First-principles data

According to vdW-DF3-opt2, Br2PY2 (P-3m1) has a ΔEf of -1.86 eV atom⁻¹.

According to r2SCAN, Gd7Pd6Y3 (P-62m) has a density of 8.43 g/cm³, a formation energy ΔEcp relative to the most competing phases of 59 meV/atom, an E_coh per atom of 4.69 eV atom⁻¹ and an electronic density of states at the Fermi level N(EF) of 0.77 per eV per atom.